Computed values

## MgMnVTe3 in P-6c2, hexagonal
r2SCAN+rVV10 results
mass density: 5.84 g/cm^3
energy relative to competing phases: 27 meV/atom
cohesive energy of the solid: 3.67 eV atom⁻¹

## YLaSi$_2$ in I4$_1$md
DFT (r2SCAN) results
mass density: 4.90 g/cm^3
energy relative to competing phases: 94 meV/atom
cohesive energy of the solid: 5.11 eV atom⁻¹
DOS at E$_F$: 0.80 per eV per atom

## FeTaO4 in P-421m
r2SCAN+rVV10 results
mass density: 7.58 g/cm^3
energy relative to competing phases: 8 meV/atom
cohesive energy of the solid: 6.65 eV atom⁻¹

## RuCoSr$_2$O$_6$ in C2/m
DFT (r2SCAN) results
mass density: 5.84 g/cm^3
energy relative to competing phases: 3 meV/atom
cohesive energy of the solid: 5.25 eV atom⁻¹

## GaZnFe$_6$ in R$\bar{3}$m
DFT (r2SCAN) results
mass density: 8.00 g/cm^3
energy relative to competing phases: 63 meV/atom
cohesive energy of the solid: 4.05 eV atom⁻¹
DOS at E$_F$: 0.72 per eV per atom

## C2ONBr in P-1
r2SCAN+rVV10 results
mass density: 2.43 g/cm^3
energy relative to competing phases: 487 meV/atom
cohesive energy of the solid: 4.85 eV atom⁻¹

## Zr$_3$YC$_3$N in P4/mmm
DFT (r2SCAN) results
mass density: 6.36 g/cm^3
energy relative to competing phases: 55 meV/atom
cohesive energy of the solid: 7.29 eV atom⁻¹
DOS at E$_F$: 0.09 per eV per atom

## Cr$_2$LaNaO$_8$ in I$\bar{4}$
DFT (r2SCAN) results
mass density: 4.18 g/cm^3
cohesive energy of the solid: 5.28 eV atom⁻¹

## Mn$_2$Cu$_3$K$_3$O$_{10}$ in Cm
r2SCAN+U results
mass density: 4.17 g/cm^3
energy relative to competing phases: -5 meV/atom

## SbAsP2Se6 in P1, no spin
vdW-DF-cx results
mass density: 4.90 g/cm^3

## Ag2Se in Fm-3m
hybrid DFT (HSE06) results
mass density: 7.39 g/cm^3
expt.: Ag2Se (P212121): density 8.216 g/cm³ (288 K)

## FeMoNbB$_2$ in Cmmm
DFT (r2SCAN) results
mass density: 8.10 g/cm^3
energy relative to competing phases: 7 meV/atom
cohesive energy of the solid: 6.38 eV atom⁻¹
DOS at E$_F$: 0.39 per eV per atom

## RaNa$_2$SiO$_4$ in I$\bar{4}$2m
DFT (PBEsol) results
mass density: 5.21 g/cm^3

## W$_2$HI$_2$Br$_3$ in Ama2
r2SCAN+U+rVV10 results
mass density: 5.86 g/cm^3
energy relative to competing phases: 84 meV/atom

## AcB$_6$ in Pm$\bar{3}$m, spin polarisation off
DFT (PBE) results
mass density: 6.53 g/cm^3
cohesive energy of the solid: 6.42 eV atom⁻¹
DOS at E$_F$: 0.11 per eV per atom

## Ni$_3$NaO$_6$Br in P1
r2SCAN+rVV10 results
mass density: 4.27 g/cm^3
cohesive energy of the solid: 4.19 eV atom⁻¹

## zinc hydroxyfluoride in Pnma
r2SCAN+rVV10 results
mass density: 4.60 g/cm^3
cohesive energy of the solid: 3.79 eV atom⁻¹

## TiMgLi$_2$O$_4$ in I$\bar{4}$m2
DFT (r2SCAN) results
mass density: 3.51 g/cm^3
energy relative to competing phases: 28 meV/atom
cohesive energy of the solid: 5.48 eV atom⁻¹

## hcp MoH
DFT (r2SCAN) results
mass density: 9.24 g/cm^3
cohesive energy of the solid: 3.97 eV atom⁻¹
DOS at E$_F$: 0.38 per eV per atom

## Sn$_2$Hf$_5$Te$_2$S$_{10}$ in C2/m, spin polarisation off
r2SCAN+rVV10 results
mass density: 5.89 g/cm^3
cohesive energy of the solid: 5.43 eV atom⁻¹

## CsCr5Te2Se6 in C2/m
DFT (PBE) results
mass density: 5.49 g/cm^3
energy relative to competing phases: 2 meV/atom
cohesive energy of the solid: 3.56 eV atom⁻¹

## BiMnK in P4/nmm
DFT (PBE) results
mass density: 5.34 g/cm^3
energy relative to competing phases: 156 meV/atom
cohesive energy of the solid: 2.53 eV atom⁻¹

## Ir$_2$MnV in P4/mmm
DFT (r2SCAN) results
mass density: 14.74 g/cm^3
energy relative to competing phases: 16 meV/atom
cohesive energy of the solid: 6.06 eV atom⁻¹
DOS at E$_F$: 0.79 per eV per atom

## vanadium(III) bromide in C2/m
r2SCAN+U+rVV10 results
mass density: 4.35 g/cm^3
energy relative to competing phases: 7 meV/atom
expt.: VBr3 (R-3): density 4.2 g/cm³ (293 K, pyknometry)